DFT results

* triclinic ordered Ga2Se0.5S2.5 (space group P1): PBE E_form -0.65 eV atom⁻¹
* Sb3GaSeS3Te2 (space group Cm): vdW-DF-C09 E_form -0.37 eV atom⁻¹
* orthorhombic Al5As6Ga (space group Pmm2): PET-OMAD-S (machine-learned potential) E_form -0.41 eV atom⁻¹
* 1T-TaSe2 (space group P-3m1), sheet, 1 layer: optB88-vdW E_form -0.74 eV atom⁻¹